DFT results

1. Hf2Zr3MoN6 (P-62m): r2SCAN V/N 11.5 Å³ per atom
2. Na2Ag3Br5 (C2/m): GAM V/N 28.0 Å³ per atom
3. Cu2NiO2 (P-3m1): WC V/N 9.7 Å³ per atom
4. Ta3Rh5 (Cmmm): HSE06 V/N 15.1 Å³ per atom